Computed values

When a neutral vacant Al site (VAl) (next to 3 As and 1 P) in Al2PAs (R3m, no. 160) (52-atom cell) is calculated with PBEsol (remark: doubtful), the total spin moment ms of the cell is 1.032 Bohr magnetons.

We ran r2SCAN+SOC on a substitutional Cu impurity at the Rh site (CuRh) in CsCl-type RhAl (1 in 16) and found that its electronic DOS in a window of about ±0.4 eV centered on the Fermi energy is 0.327 states/eV per atom.

We ran PBEsol on a (100) thin film of HfO2 (about 7 Å thick, with Se for the outermost O) (remark: doubtful) and found that its work function is 3.91 eV.

When TiSiC2 (P3m1) is calculated with r2SCAN, the calculated energy band gap is 1.37 eV.

When neutral antisite As on the In sublattice (AsIn) (site 2 of 2) in In2Ga2AsSb3 (R3m, no. 160) (32-atom cell, from the pure elements) is calculated with PBE, the formation energy is 0.99 eV.

We ran revPBE on the (0001) face of hcp Li (P6_3/mmc, no. 194) (20.0 Å film) and found that its electronic DOS in a window of about ±0.2 eV centered on the Fermi energy is 0.473 states/eV per atom.

When Sc3Ga2N5 (C2/m, no. 12) is calculated with PBE (remark: doubtful: it includes the strain energy of another functional's geometry), the E_f is -1.30 eV/atom.

When wurtzite AlAs is calculated with PBEsol, the calculated energy band gap is 1.61 eV. In the lab, AlAs (F-43m) shows a band gap of 2.17 eV (300 K, indirect).